First-principles data

* Y5Pt2As (space group #140): r2SCAN interband contribution to ε2 at 0.5 eV 58, interband contribution to ε2 at 0.75 eV 41, interband contribution to ε2 at 1 eV 33, interband contribution to ε2 at 1.25 eV 26, interband contribution to ε2 at 1.5 eV 24, interband contribution to ε2 at 2 eV 13
* Ca2RhAl (space group #160): r2SCAN+rVV10 interband contribution to ε2 at 0.5 eV 80, interband contribution to ε2 at 0.75 eV 19, interband contribution to ε2 at 1 eV 7.7, interband contribution to ε2 at 1.25 eV 6.5, interband contribution to ε2 at 1.5 eV 11, interband contribution to ε2 at 2 eV 8.2
* TiF (space group P3m1): r2SCAN+U+rVV10 interband contribution to ε2 at 0.5 eV 9.3, interband contribution to ε2 at 0.75 eV 6.5, interband contribution to ε2 at 1 eV 5.4, interband contribution to ε2 at 1.25 eV 5.6, interband contribution to ε2 at 1.5 eV 17, interband contribution to ε2 at 2 eV 10
* HfZr2N3 (space group #71): r2SCAN interband contribution to ε2 at 0.5 eV 63, interband contribution to ε2 at 0.75 eV 27, interband contribution to ε2 at 1 eV 8.7, interband contribution to ε2 at 1.25 eV 4.1, interband contribution to ε2 at 1.5 eV 2.5, interband contribution to ε2 at 2 eV 1.2
* Hf2V3Ni (space group #166): r2SCAN interband contribution to ε2 at 0.5 eV 89, interband contribution to ε2 at 0.75 eV 73, interband contribution to ε2 at 1 eV 49, interband contribution to ε2 at 1.25 eV 46, interband contribution to ε2 at 1.5 eV 37, interband contribution to ε2 at 2 eV 26
* CaNiRhAs2 (space group P4/nmm): r2SCAN interband contribution to ε2 at 3 eV 9.4, interband contribution to ε2 at 5 eV 7.5
* Sr3RhZn (space group #59): r2SCAN interband contribution to ε2 at 0.5 eV 42, interband contribution to ε2 at 0.75 eV 25, interband contribution to ε2 at 1 eV 19, interband contribution to ε2 at 1.25 eV 16, interband contribution to ε2 at 1.5 eV 14, interband contribution to ε2 at 2 eV 13
* TaNi2Ir (space group #123): r2SCAN interband contribution to ε2 at 3 eV 27, interband contribution to ε2 at 5 eV 10
* Y3Pd2Si4 (space group #12): r2SCAN interband contribution to ε2 at 3 eV 9.7, interband contribution to ε2 at 5 eV 9.3
* Sc2Pt5Al (space group #55): r2SCAN interband contribution to ε2 at 0.5 eV 41, interband contribution to ε2 at 0.75 eV 31, interband contribution to ε2 at 1 eV 24, interband contribution to ε2 at 1.25 eV 25, interband contribution to ε2 at 1.5 eV 30, interband contribution to ε2 at 2 eV 32
* TiTeSe (space group P3m1): r2SCAN+rVV10 interband contribution to ε2 at 0.5 eV 3.8, interband contribution to ε2 at 0.75 eV 21, interband contribution to ε2 at 1 eV 27, interband contribution to ε2 at 1.25 eV 29, interband contribution to ε2 at 1.5 eV 13, interband contribution to ε2 at 2 eV 7.8
* Ga7Al5 (space group #12): r2SCAN interband contribution to ε2 at 3 eV 3.6, interband contribution to ε2 at 5 eV 0.73
* La3Rh8Au (space group #166): r2SCAN interband contribution to ε2 at 3 eV 15, interband contribution to ε2 at 5 eV 7.9
* Ba2PtZn2 (space group #12): r2SCAN interband contribution to ε2 at 0.5 eV 63, interband contribution to ε2 at 0.75 eV 46, interband contribution to ε2 at 1 eV 31, interband contribution to ε2 at 1.25 eV 22, interband contribution to ε2 at 1.5 eV 18, interband contribution to ε2 at 2 eV 11
* Zr2S3 (space group #148): r2SCAN interband contribution to ε2 at 0.5 eV 18, interband contribution to ε2 at 0.75 eV 20, interband contribution to ε2 at 1 eV 19, interband contribution to ε2 at 1.25 eV 17, interband contribution to ε2 at 1.5 eV 12, interband contribution to ε2 at 2 eV 4.0
* YCuIn (space group Pmma): r2SCAN interband contribution to ε2 at 0.5 eV 69, interband contribution to ε2 at 0.75 eV 55, interband contribution to ε2 at 1 eV 34, interband contribution to ε2 at 1.25 eV 23, interband contribution to ε2 at 1.5 eV 24, interband contribution to ε2 at 2 eV 18